DFT results

According to DFT-r2SCAN, Cd2Al2O5 [R3m] has a CBM effective mass of 0.27 m₀.

At the DFT-r2SCAN level, MgHgSeTe [R3m] shows a CBM effective mass of 0.08 m₀.

According to mTASK, ordered MgS0.8Se0.2 [C2/m] (remark: doubtful) has a CBM effective mass of 0.37 m₀.

According to r2SCAN+SOC, ScAl4P5 [I-4] (remark: doubtful) has a CBM effective mass of 0.61 m₀.

At the TASK level, KSr2SbO [P4/mmm] shows a CBM effective mass of 0.25 m₀.

At the mTASK level, CdPb3Se3Te [R3m] shows a CBM effective mass of 0.29 m₀.

According to DFT-PBEsol, ordered Mg0.5Cd0.5O [Pmmn] has a CBM effective mass of 0.21 m₀.

At the DFT-r2SCAN level, MgCdZn3Te5 [Imm2] shows a CBM effective mass of 0.13 m₀.

At the DFT-r2SCAN level, InB4P4Sb [I-4] shows a CBM effective mass of 0.35 m₀.

At the TM level, Rb2K2BeP2 [R-3m] shows a CBM effective mass of 0.31 m₀.

According to TASK, In2TeS [Pmn21] has a CBM effective mass of 0.20 m₀.

According to HSE06+D3(BJ), ZnBiI [Cmcm] has a CBM effective mass of 0.10 m₀.

According to DFT-r2SCAN, AuGaSSe [I212121] has a CBM effective mass of 0.12 m₀.

At the DFT (LDA) level, Li4ZnN2 [R-3m] shows a CBM effective mass of 0.67 m₀.

According to DFT-r2SCAN, BaSrAlNbO6 [F-43m] (remark: doubtful) has a CBM effective mass of 1.00 m₀.

According to MS0, ZrRhP [F-43m] has a CBM effective mass of 0.40 m₀.

According to DFT (LDA), ZnSiN2 [I-42d] has a CBM effective mass of 0.37 m₀.

At the HISS level, Al5P3AsSb [R3m] shows a CBM effective mass of 0.32 m₀.

According to DFT-r2SCAN, Na4H4TeSSe2 [Cm] has a CBM effective mass of 0.33 m₀.

According to DFT-r2SCAN, Zn2Cd5Te7 [Imm2] has a CBM effective mass of 0.10 m₀.

At the DFT-r2SCAN level, Mg3Hf2TiIr3Ga3 [Imm2] (remark: doubtful) shows a CBM effective mass of 1.72 m₀.

According to BLYP, LiNbIrIn [F-43m] has a CBM effective mass of 0.30 m₀.

According to r2SCAN+D3(BJ), ordered InSe0.25S0.75 [Pm] has a CBM effective mass of 0.16 m₀.

At the DFT-r2SCAN level, HfSn2GeO8 [Immm] shows a CBM effective mass of 0.29 m₀.